Relaxed structures from a DFT study of these cases:
- an O vacancy with added N near the interface of amorphous Al2O3 on β-Ga2O3(-201)
- an O vacancy near the interface of amorphous Al2O3 on β-Ga2O3(-201)

They can include metastable forms and reference structures, such as a clean host or a free molecule. Learned potentials proposed many of the starting structures, and made any amorphous part.

A periodic cell (Al48Ga60NO161, charge +4, net moment 1 μB), relaxed in HSE06:
270
Lattice="10.5862 0 0 0.3246 10.5813 0 0 0 25.3893" pbc="T T T"
Al 0.453 9.912 0.009
Al 4.035 0.707 0.059
Ga 5.919 8.495 0.107
Ga 9.965 2.28 0.297
Ga 1.663 4.232 0.43
Ga 3.593 6.521 0.369
Ga 7.739 0.126 0.73
O 5.386 6.826 0.736
O 8.328 2.977 0.805
O 3.329 4.77 0.937
O 7.541 8.993 1.025
O 9.522 0.523 1.073
O 0.936 2.711 1.129
O 0.482 5.59 1.062
O 8.436 5.944 1.147
O 4.748 9.872 1.072
O 6.078 4.1 1.232
O 3.751 1.885 1.319
O 2.583 7.705 1.306
O 10.443 8.541 1.327
O 1.806 10.448 1.321
O 6.538 1.238 1.585
Ga 6.316 5.854 2.138
Ga 1.007 7.203 2.249
Ga 1.992 1.613 2.321
Ga 4.207 3.749 2.281
Ga 8.635 8.083 2.267
Ga 3.132 9.239 2.286
Ga 7.139 2.823 2.477
Ga 5.009 0.754 2.595
Ga 10.804 10.118 2.626
Ga 9.284 5.152 2.654
O 7.064 7.316 3.137
O 4.833 5.319 3.218
O 3.256 0.337 3.338
O 2.64 3.192 3.256
O 7.612 4.562 3.325
O 9.825 6.828 3.311
O 5.375 2.557 3.396
O 10.413 3.921 3.429
O 1.995 6.034 3.44
O 4.262 8.134 3.423
O 1.442 8.85 3.425
O 9.169 9.55 3.386
O 0.523 1.099 3.463
O 8.284 1.785 3.562
O 6.398 10.168 3.607
Ga 1.528 4.383 4.096
Ga 3.676 6.501 4.062
Ga 5.938 8.463 4.112
Ga 7.714 0.144 4.212
Ga 9.931 2.288 4.186
Ga 3.14 0.501 5.24
Ga 7.485 4.745 5.242
Ga 9.692 6.907 5.246
Ga 5.299 2.654 5.288
Ga 1.318 8.965 5.298
O 9.218 5.183 5.642
O 4.853 0.939 5.715
O 7.024 3.054 5.731
O 0.81 7.274 5.735
O 3.023 9.395 5.745
O 1.393 4.48 5.934
O 6.341 5.959 5.934
O 3.588 6.599 5.918
O 8.517 8.087 5.947
O 7.629 0.277 6.028
O 1.992 1.709 5.971
O 9.814 2.403 6.003
O 4.14 3.855 5.966
O 5.79 8.675 5.952
O 10.717 10.177 5.979
Ga 0.436 1.139 7.014
Ga 2.599 3.252 7
Ga 10.221 4.142 7.01
Ga 4.786 5.38 6.984
Ga 1.83 6.238 7.003
Ga 6.976 7.486 7.004
Ga 4.029 8.348 7.007
Ga 9.162 9.608 7.026
Ga 6.193 10.484 7.029
Ga 8.036 2.031 7.06
O 9.256 0.788 8.023
O 6.467 1.46 8.01
O 0.851 2.904 8.003
O 8.649 3.596 7.987
O 3.022 5.015 7.997
O 0.253 5.68 7.974
O 5.213 7.104 8.002
O 2.447 7.788 7.97
O 7.396 9.231 8.012
O 4.639 9.903 7.979
O 1.485 0.059 8.207
O 3.664 2.184 8.202
O 5.835 4.309 8.21
O 8.027 6.407 8.197
O 10.208 8.517 8.205
Ga 3.171 0.512 8.784
Ga 5.329 2.65 8.822
Ga 7.506 4.762 8.832
Ga 9.701 6.857 8.808
Ga 1.308 8.971 8.787
Ga 9.146 0.894 9.894
Ga 0.738 3.026 9.874
Ga 2.931 5.125 9.868
Ga 5.123 7.22 9.878
Ga 7.301 9.334 9.886
O 0.26 1.34 10.413
O 2.443 3.446 10.412
O 4.619 5.552 10.446
O 6.818 7.649 10.428
O 8.994 9.785 10.418
O 3.083 0.626 10.631
O 7.979 2.091 10.65
O 10.134 4.216 10.603
O 3.957 8.428 10.594
O 1.198 9.085 10.633
O 6.144 10.546 10.623
O 5.246 2.759 10.677
O 7.407 4.871 10.689
O 1.778 6.314 10.66
O 9.601 6.972 10.66
Ga 1.302 0.262 11.637
Ga 0.175 5.749 11.636
Ga 2.403 7.872 11.625
Ga 4.597 9.955 11.614
Ga 6.433 1.497 11.656
Ga 3.492 2.381 11.671
Ga 8.606 3.636 11.664
Ga 5.648 4.503 11.733
Ga 7.824 6.605 11.739
Ga 10.03 8.725 11.679
O 1.943 1.785 12.629
O 2.842 9.598 12.642
O 10.648 10.28 12.634
O 4.713 1.16 12.716
O 4.065 3.944 12.687
O 6.262 6.037 12.731
O 0.641 7.518 12.749
O 8.475 8.149 12.666
O 6.877 3.287 12.78
O 1.181 4.648 12.787
O 9.043 5.375 12.785
O 5.63 8.885 12.837
O 7.464 0.431 12.869
O 9.637 2.567 12.856
O 3.417 6.857 12.912
Ga 0.764 2.967 13.346
Ga 2.84 5.177 13.28
Ga 9.161 0.884 13.37
Ga 7.314 9.326 13.404
Ga 5.108 7.25 13.475
Al 2.793 9.694 14.404
Al 4.681 1.176 14.506
Al 0.543 7.634 14.543
Al 6.867 3.343 14.568
Al 9.096 5.446 14.598
O 4.44 10.136 14.938
O 1.27 0.173 15.117
O 6.293 1.736 15.073
O 2.691 5.029 15.095
O 10.719 5.978 15.089
O 2.162 8.193 15.11
O 9.049 0.989 15.225
O 0.724 2.822 15.168
O 8.515 3.819 15.199
O 3.511 2.294 15.278
O 5.627 4.48 15.312
O 7.996 6.625 15.342
O 5.305 7.337 15.327
O 9.979 8.732 15.347
O 7.25 9.442 15.252
Al 3.926 3.97 15.776
Al 1.866 1.637 15.935
Al 6.417 6.085 15.981
Al 7.278 0.577 16.137
Al 10.513 10.298 16.139
Al 9.726 2.636 16.181
Al 5.561 9.018 16.159
Al 1.328 5.231 16.322
Al 8.491 8.256 16.389
Al 2.389 8.283 16.9
O 5.678 0.064 17.073
O 0.126 1.31 17.099
O 10.689 4.122 17.16
O 3.971 9.027 17.225
O 8.77 10.102 17.201
O 3.176 4.292 17.334
O 1.577 6.747 17.292
O 6.802 7.996 17.332
O 7.998 2.073 17.354
O 6.947 5.209 17.431
O 1.056 9.379 17.431
O 2.619 1.002 17.465
O 9.393 7.17 17.676
Al 4.108 0.13 17.884
Al 7.211 3.507 18.134
Al 1.114 0.357 18.236
Al 8.258 5.989 18.335
O 5.519 3.169 18.451
Al 0.441 7.39 18.615
Al 8.062 0.562 18.729
Al 4.115 4.199 18.764
Al 10.393 4.133 18.882
O 8.639 4.306 18.932
Al 6.719 8.286 19.096
O 0.295 5.74 19.534
O 4.408 0.549 19.595
O 2.257 7.872 19.584
O 5.016 8.453 19.623
O 9.485 0.566 19.728
O 4.43 5.661 19.673
O 7.572 6.815 19.725
O 7.719 9.594 19.74
O 6.916 1.439 19.796
O 0.585 2.885 19.846
O 1.426 0.121 19.889
O 10.485 8.501 19.897
Al 5.322 2.28 20.086
O 3.582 3.119 20.064
Al 3.79 7.237 20.067
Al 4.45 9.823 20.716
Al 0.199 1.229 20.786
Al 2.043 3.151 20.815
Al 1.435 9.051 20.776
Al 9.31 9.511 20.774
O 6.085 3.923 20.963
Al 6.618 0.305 21.242
Al 0.488 5.869 21.273
Al 5.23 5.451 21.378
Al 8.13 6.516 21.384
O 1.79 4.698 21.721
O 3.037 9.448 21.74
O 5.509 1.632 21.846
O 9.405 5.258 21.82
O 4.28 7.006 21.775
O 5.807 9.547 21.81
O 10.871 10.21 21.843
O 1.653 1.859 21.909
O 8.836 8.025 21.911
O 1.072 7.338 22.015
O 6.581 6.402 22.146
O 8.406 10.539 22.077
O 9.579 2.188 22.267
Al 5.841 3.207 22.58
Al 5.662 7.937 22.69
Al 9.101 3.776 22.85
O 4.496 4.461 22.809
Al 9.486 0.505 23
Al 2.828 4.785 23.177
O 7.397 3.768 23.494
Al 3.123 9.454 23.497
Al 1.714 1.808 23.624
Al 8.708 8.368 23.629
Al 1.073 7.378 23.738
O 6.994 8.194 23.98
O 2.917 0.567 24.124
O 4.492 8.491 24.081
O 2.148 3.445 24.157
O 2.371 6.175 24.239
O 9.945 7.072 24.249
O 0.193 1.137 24.334
O 1.589 8.964 24.278
O 9.526 9.789 24.302
O 5.552 2.482 24.426
O 9.903 4.139 24.44
O 6.889 0.723 24.455
N 5.678 1.139 24.557
Al 6.946 3.464 25.192
Al 9.694 5.69 25.304

A periodic cell (Al48Ga60NO161, charge +3), relaxed in HSE06:
270
Lattice="10.5862 0 0 0.3246 10.5813 0 0 0 25.3893" pbc="T T T"
Al 0.461 9.888 0.026
Ga 3.653 6.654 0.207
Ga 5.965 8.533 0.233
Ga 10.02 2.297 0.321
Ga 1.713 4.291 0.421
Ga 7.823 0.165 0.838
O 5.461 6.84 0.761
O 8.423 3.022 0.915
O 3.386 4.867 0.853
O 7.622 9.028 1.032
O 4.829 9.932 0.977
O 9.602 0.522 1.117
O 1.001 2.744 1.118
O 0.417 5.552 1.087
O 6.094 3.982 1.192
O 8.408 5.984 1.191
O 3.823 1.907 1.294
O 2.623 7.715 1.288
O 10.485 8.524 1.34
O 1.842 10.444 1.323
O 6.523 1.31 1.509
Ga 6.427 5.845 2.082
Ga 4.284 3.798 2.182
Ga 3.172 9.262 2.245
Ga 2.06 1.635 2.281
Ga 1.063 7.21 2.254
Ga 8.7 8.075 2.284
Ga 7.186 2.864 2.529
Ga 5.037 0.813 2.6
Ga 9.373 5.144 2.634
Ga 10.875 10.132 2.646
O 7.118 7.345 3.137
O 2.722 3.228 3.196
O 4.924 5.327 3.173
O 3.307 0.352 3.315
O 7.678 4.584 3.325
O 9.887 6.823 3.321
O 5.436 2.566 3.415
O 2.063 6.036 3.419
O 4.317 8.165 3.386
O 1.498 8.853 3.427
O 9.227 9.562 3.389
O 0.601 1.121 3.462
O 10.481 3.921 3.451
O 8.336 1.771 3.551
O 6.46 10.198 3.555
Ga 3.76 6.508 4.013
Ga 1.609 4.381 4.088
Ga 5.989 8.492 4.089
Ga 7.766 0.141 4.228
Ga 9.988 2.287 4.184
Ga 3.191 0.516 5.228
Ga 7.542 4.763 5.243
Ga 5.354 2.665 5.296
Ga 9.751 6.909 5.253
Ga 1.378 8.967 5.302
O 9.274 5.188 5.648
O 4.908 0.942 5.7
O 7.087 3.064 5.721
O 0.873 7.275 5.728
O 3.085 9.407 5.728
O 1.459 4.486 5.926
O 6.4 5.974 5.935
O 3.657 6.611 5.884
O 8.58 8.099 5.947
O 5.852 8.695 5.932
O 7.682 0.283 6.033
O 2.047 1.723 5.963
O 9.866 2.405 6
O 4.195 3.866 5.969
O 10.774 10.183 5.974
Ga 0.494 1.145 7.016
Ga 2.655 3.265 7.007
Ga 10.279 4.15 7.01
Ga 4.84 5.397 6.981
Ga 1.892 6.243 6.998
Ga 7.036 7.501 7.003
Ga 4.089 8.358 6.99
Ga 9.224 9.614 7.038
Ga 6.246 10.495 7.03
Ga 8.094 2.043 7.062
O 9.313 0.795 8.018
O 6.518 1.477 7.996
O 0.907 2.911 8.001
O 8.708 3.607 7.986
O 3.08 5.032 8
O 0.312 5.688 7.967
O 5.271 7.123 7.993
O 2.508 7.8 7.951
O 7.451 9.244 8.011
O 4.692 9.912 7.972
O 1.547 0.056 8.197
O 3.723 2.185 8.191
O 5.897 4.318 8.195
O 8.094 6.419 8.189
O 10.278 8.517 8.202
Ga 3.225 0.519 8.791
Ga 5.382 2.665 8.82
Ga 7.563 4.777 8.828
Ga 9.768 6.861 8.824
Ga 1.374 8.971 8.801
Ga 9.204 0.904 9.897
Ga 0.795 3.038 9.882
Ga 2.983 5.145 9.889
Ga 5.177 7.243 9.88
Ga 7.353 9.355 9.893
O 0.324 1.343 10.395
O 2.504 3.452 10.394
O 4.685 5.566 10.423
O 6.878 7.665 10.413
O 9.055 9.792 10.403
O 3.125 0.634 10.633
O 8.039 2.111 10.629
O 10.216 4.238 10.624
O 4.008 8.436 10.615
O 1.26 9.087 10.641
O 6.188 10.569 10.613
O 5.296 2.769 10.665
O 7.475 4.89 10.678
O 1.825 6.338 10.657
O 9.67 6.984 10.668
Ga 1.357 0.276 11.646
Ga 4.643 9.979 11.631
Ga 6.483 1.525 11.652
Ga 3.535 2.407 11.683
Ga 8.669 3.654 11.661
Ga 5.699 4.524 11.729
Ga 0.26 5.761 11.69
Ga 7.892 6.623 11.734
Ga 2.458 7.867 11.666
Ga 10.089 8.731 11.683
O 1.983 1.809 12.636
O 10.702 10.29 12.62
O 4.737 1.168 12.717
O 6.933 3.294 12.737
O 4.125 3.958 12.662
O 6.32 6.066 12.705
O 8.524 8.176 12.656
O 2.883 9.606 12.664
O 7.523 0.442 12.831
O 9.715 2.577 12.825
O 1.302 4.674 12.843
O 9.121 5.407 12.778
O 0.687 7.53 12.78
O 5.683 8.906 12.83
O 3.467 6.837 12.941
Ga 9.217 0.902 13.346
Ga 0.819 3.002 13.385
Ga 7.364 9.35 13.408
Ga 2.964 5.148 13.455
Ga 5.158 7.27 13.467
Al 2.808 9.719 14.431
Al 4.684 1.201 14.519
Al 6.896 3.368 14.534
Al 9.153 5.475 14.604
Al 0.573 7.629 14.592
O 4.461 10.146 14.949
O 6.313 1.748 15.005
O 1.302 0.222 15.137
O 8.55 3.855 15.092
O 0.202 5.963 15.115
O 2.18 8.22 15.144
O 9.09 0.971 15.181
O 0.744 2.892 15.209
O 5.675 4.509 15.222
O 7.278 9.476 15.248
O 2.883 5.027 15.258
O 8.029 6.659 15.322
O 5.352 7.362 15.31
O 3.543 2.3 15.356
O 9.998 8.738 15.39
Al 6.445 6.054 15.906
Al 1.87 1.697 15.973
Al 7.329 0.647 16.088
Al 4.07 3.888 16.096
Al 9.666 2.708 16.204
Al 5.585 9.038 16.153
Al 10.509 10.337 16.152
Al 1.379 5.154 16.431
Al 8.473 8.28 16.404
Al 2.361 8.297 16.936
O 5.674 0.111 17.062
O 0.121 1.351 17.111
O 8.007 2.215 17.104
O 10.515 4.155 17.175
O 8.744 10.184 17.219
O 1.524 6.779 17.343
O 6.768 8.067 17.335
O 3.968 9.031 17.259
O 2.684 4.213 17.436
O 6.925 5.243 17.393
O 1.052 9.425 17.442
O 2.623 1.026 17.511
O 5.11 3.508 17.705
O 9.312 7.185 17.709
Al 4.106 0.134 17.866
Al 7.004 3.42 18.069
Al 1.111 0.398 18.229
Al 8.188 5.961 18.354
Al 0.335 7.408 18.641
Al 7.831 0.586 18.747
Al 3.84 4.194 18.714
Al 10.229 4.12 18.892
O 8.483 4.283 18.974
Al 6.643 8.299 19.088
O 6.664 1.946 19.17
O 4.36 0.489 19.625
O 10.739 5.743 19.554
O 2.139 7.926 19.629
O 4.208 5.617 19.682
O 7.463 6.815 19.736
O 4.954 8.389 19.74
O 7.558 9.665 19.684
O 1.21 0.186 19.908
O 9.168 0.677 19.866
O 0.452 2.895 19.885
O 10.333 8.565 19.896
O 3.517 3.013 20.005
Al 5.192 2.139 20.133
Al 3.64 7.221 20.108
Al 10.57 1.27 20.821
Al 1.954 3.085 20.795
Al 1.267 9.109 20.785
Al 9.088 9.576 20.759
Al 4.371 9.77 20.751
O 5.9 3.86 20.917
Al 5.077 5.392 21.341
Al 0.363 5.811 21.287
Al 8.007 6.492 21.389
O 1.709 4.654 21.684
O 5.445 1.613 21.83
O 4.131 6.914 21.81
O 2.91 9.441 21.758
O 1.589 1.833 21.934
O 9.264 5.218 21.852
O 8.67 8.018 21.92
O 10.694 10.22 21.854
O 0.92 7.293 22.016
O 5.482 9.457 22.113
O 6.452 6.312 22.176
O 8.225 10.484 22.236
O 9.473 2.149 22.305
Al 6.244 0.194 22.43
Al 5.733 3.219 22.597
O 4.385 4.415 22.814
Al 5.491 7.745 22.814
Al 8.967 3.73 22.884
Al 9.386 0.484 23.087
Al 2.708 4.749 23.16
O 7.253 3.614 23.547
Al 3.103 9.386 23.531
Al 1.748 1.737 23.643
Al 8.645 8.348 23.647
Al 0.967 7.354 23.732
O 6.885 8.268 23.998
O 3.042 0.517 24.118
N 6.067 0.837 24.246
O 2.127 3.395 24.163
O 2.205 6.105 24.233
O 4.281 8.161 24.2
O 9.841 7.035 24.261
O 1.549 8.928 24.275
O 9.536 9.716 24.337
O 0.205 1.099 24.355
O 5.387 2.141 24.372
O 9.823 4.112 24.426
O 7.399 1.15 24.624
Al 4.311 0.866 25.339
Al 6.933 3.01 25.256
Al 9.62 5.645 25.312

A periodic cell (Al48Ga60NO161, charge +3), relaxed in HSE06:
270
Lattice="10.5862 0 0 0.3246 10.5813 0 0 0 25.3893" pbc="T T T"
Al 0.482 9.925 0.019
Ga 3.661 6.668 0.201
Ga 5.968 8.576 0.167
Ga 10.027 2.317 0.317
Ga 1.713 4.304 0.43
Ga 7.862 0.148 0.691
O 5.452 6.886 0.747
O 8.467 3.091 0.947
O 3.381 4.888 0.861
O 4.902 10.024 0.921
O 7.615 9.05 1.031
O 9.615 0.542 1.127
O 1.008 2.757 1.127
O 0.397 5.558 1.075
O 6.112 4.005 1.185
O 8.403 6.02 1.163
O 3.845 1.94 1.253
O 2.628 7.733 1.281
O 10.492 8.541 1.335
O 1.853 10.461 1.32
O 6.59 1.334 1.421
Ga 6.43 5.859 2.038
Ga 4.306 3.791 2.15
Ga 1.055 7.217 2.23
Ga 2.081 1.638 2.256
Ga 8.696 8.083 2.251
Ga 3.142 9.274 2.258
Ga 5.073 0.791 2.482
Ga 7.213 2.863 2.509
Ga 9.382 5.134 2.573
Ga 10.86 10.147 2.635
O 7.12 7.348 3.126
O 2.744 3.226 3.193
O 4.937 5.33 3.157
O 3.33 0.358 3.277
O 7.698 4.586 3.31
O 9.885 6.815 3.296
O 5.462 2.542 3.372
O 10.484 3.933 3.449
O 2.06 6.047 3.405
O 4.311 8.18 3.374
O 1.495 8.864 3.419
O 9.239 9.542 3.408
O 0.62 1.121 3.464
O 6.458 10.216 3.532
O 8.345 1.777 3.557
Ga 3.766 6.51 3.978
Ga 1.618 4.384 4.06
Ga 5.992 8.506 4.052
Ga 7.769 0.142 4.196
Ga 10.001 2.292 4.166
Ga 3.195 0.517 5.179
Ga 5.357 2.654 5.241
Ga 7.546 4.758 5.207
Ga 9.743 6.906 5.208
Ga 1.371 8.969 5.284
O 4.898 0.947 5.7
O 7.077 3.068 5.718
O 9.267 5.194 5.657
O 0.857 7.281 5.72
O 3.075 9.418 5.716
O 4.203 3.85 5.949
O 1.46 4.485 5.908
O 6.402 5.959 5.924
O 3.653 6.607 5.859
O 8.579 8.084 5.944
O 5.848 8.692 5.907
O 7.674 0.278 6.014
O 2.051 1.711 5.954
O 9.863 2.404 5.991
O 10.771 10.178 5.979
Ga 4.84 5.386 6.946
Ga 0.489 1.145 6.995
Ga 8.083 2.039 7.04
Ga 2.657 3.256 6.973
Ga 10.269 4.148 6.99
Ga 1.884 6.237 6.962
Ga 7.029 7.49 6.972
Ga 4.084 8.352 6.955
Ga 9.21 9.609 7.013
Ga 6.238 10.49 7.002
O 2.498 7.795 7.931
O 9.297 0.791 8.014
O 6.516 1.465 7.999
O 0.9 2.908 7.985
O 8.702 3.594 7.988
O 3.074 5.026 7.971
O 0.311 5.679 7.966
O 5.257 7.113 7.97
O 7.437 9.233 7.996
O 4.689 9.901 7.959
O 1.53 0.065 8.2
O 3.708 2.192 8.198
O 5.878 4.318 8.203
O 8.068 6.414 8.194
O 10.254 8.52 8.203
Ga 3.222 0.511 8.761
Ga 5.377 2.657 8.806
Ga 7.552 4.765 8.819
Ga 9.749 6.855 8.79
Ga 1.359 8.97 8.764
Ga 2.958 5.134 9.841
Ga 5.15 7.222 9.845
Ga 9.175 0.897 9.883
Ga 0.768 3.033 9.852
Ga 7.329 9.334 9.867
O 0.289 1.349 10.403
O 2.471 3.456 10.396
O 4.645 5.559 10.428
O 6.84 7.652 10.413
O 9.019 9.788 10.406
O 3.123 0.626 10.613
O 10.165 4.211 10.61
O 1.799 6.321 10.635
O 9.621 6.97 10.649
O 3.984 8.429 10.575
O 1.225 9.091 10.616
O 6.179 10.548 10.618
O 8.014 2.088 10.664
O 5.285 2.759 10.67
O 7.436 4.864 10.683
Ga 1.326 0.259 11.619
Ga 3.529 2.382 11.645
Ga 0.199 5.759 11.627
Ga 2.426 7.877 11.604
Ga 4.625 9.953 11.6
Ga 6.468 1.49 11.664
Ga 8.632 3.636 11.675
Ga 5.675 4.502 11.721
Ga 7.843 6.607 11.726
Ga 10.041 8.733 11.672
O 1.981 1.783 12.601
O 2.857 9.595 12.631
O 10.663 10.29 12.623
O 4.745 1.159 12.714
O 4.085 3.948 12.67
O 6.277 6.041 12.706
O 0.646 7.519 12.735
O 8.485 8.153 12.659
O 6.902 3.281 12.801
O 1.208 4.66 12.773
O 9.053 5.369 12.793
O 5.648 8.889 12.827
O 7.492 0.426 12.889
O 9.666 2.57 12.875
O 3.429 6.862 12.89
Ga 0.807 2.97 13.298
Ga 2.867 5.183 13.274
Ga 9.185 0.884 13.407
Ga 7.328 9.324 13.428
Ga 5.123 7.25 13.45
Al 2.775 9.688 14.396
Al 4.702 1.162 14.504
Al 0.519 7.641 14.531
Al 6.878 3.325 14.594
Al 9.087 5.447 14.61
O 4.422 10.133 14.938
O 1.274 0.191 15.096
O 6.298 1.719 15.116
O 0.822 2.841 15.129
O 2.709 5.046 15.089
O 10.717 5.977 15.083
O 2.132 8.193 15.11
O 8.543 3.799 15.243
O 9.066 1.058 15.258
O 3.547 2.297 15.274
O 5.636 4.475 15.307
O 7.974 6.608 15.348
O 5.26 7.325 15.297
O 9.952 8.731 15.328
O 7.193 9.422 15.267
Al 3.941 3.981 15.774
Al 1.924 1.619 15.898
Al 6.39 6.129 16.026
Al 9.873 2.678 16.087
Al 5.504 8.991 16.149
Al 10.411 10.302 16.204
Al 7.215 0.559 16.269
Al 1.345 5.25 16.323
Al 8.468 8.261 16.41
Al 2.313 8.299 16.908
O 0.073 1.352 17.115
O 0.126 4.117 17.143
O 5.94 10.568 17.124
O 3.91 8.995 17.223
O 8.748 10.032 17.164
O 3.183 4.31 17.326
O 1.519 6.758 17.31
O 6.711 7.885 17.305
O 6.871 5.162 17.439
O 1.013 9.426 17.422
O 2.587 1 17.454
O 7.672 1.871 17.59
O 9.331 7.132 17.691
Al 4.036 0.078 17.908
Al 1.072 0.401 18.24
Al 7.104 3.474 18.152
Al 8.198 5.941 18.341
O 5.446 3.13 18.578
Al 0.374 7.372 18.661
Al 4.049 4.195 18.807
Al 10.343 4.105 18.863
O 8.59 4.238 18.868
Al 7.787 0.54 18.961
Al 6.641 8.209 19.083
O 0.199 5.716 19.55
O 4.217 0.542 19.6
O 2.177 7.892 19.59
O 7.715 9.446 19.611
O 4.351 5.671 19.698
O 7.454 6.712 19.732
O 4.965 8.456 19.674
O 9.279 0.574 19.842
O 1.259 0.144 19.905
O 0.469 2.861 19.863
O 10.404 8.506 19.905
O 3.435 3.135 20.069
Al 3.705 7.252 20.089
O 6.683 1.263 20.209
Al 5.136 2.211 20.183
Al 10.617 1.217 20.846
Al 1.913 3.123 20.845
Al 1.324 9.072 20.803
Al 9.163 9.484 20.774
Al 4.381 9.833 20.752
O 5.979 3.927 21.064
Al 0.348 5.841 21.303
Al 5.131 5.461 21.419
Al 8.012 6.464 21.401
O 1.657 4.677 21.737
O 9.264 5.197 21.823
O 4.188 7.019 21.79
O 2.942 9.451 21.762
Al 6.355 0.487 21.902
O 1.537 1.84 21.944
O 8.757 7.957 21.886
O 10.736 10.192 21.888
O 5.033 1.75 21.952
O 0.968 7.317 22.008
O 5.614 9.586 21.986
O 6.48 6.408 22.205
O 8.261 10.377 22.227
O 9.442 2.138 22.276
Al 5.643 3.258 22.689
Al 5.556 7.903 22.76
Al 8.935 3.718 22.874
O 4.374 4.542 22.885
Al 9.352 0.497 23.085
Al 2.689 4.796 23.183
Al 3.118 9.444 23.533
Al 1.741 1.765 23.648
O 7.247 3.657 23.573
Al 8.64 8.425 23.577
Al 0.977 7.401 23.729
N 6.245 0.905 24.022
O 6.922 8.287 23.98
O 3.03 0.567 24.119
O 2.123 3.425 24.169
O 2.219 6.163 24.249
O 9.858 7.071 24.236
O 4.339 8.276 24.173
O 1.566 8.968 24.275
O 0.202 1.127 24.359
O 5.474 2.158 24.408
O 9.823 4.127 24.401
O 9.537 9.739 24.37
O 7.556 1.216 24.521
Al 4.362 0.936 25.251
Al 6.976 3.011 25.263
Al 9.609 5.673 25.267
